NiRuAs6 (C2/m) was studied in HSE06, where its calculated energy band gap equals 0.00 eV.
RbHgSe (Pmm2) was studied in HSE06, where its calculated energy band gap equals 2.39 eV.